DFT results

Cd3Br2Cl4 [No. 2] by PBE+D3(BJ) => volume 26.6 Å³/atom
In2SbAs [P-4m2] by PBE => volume 32.9 Å³/atom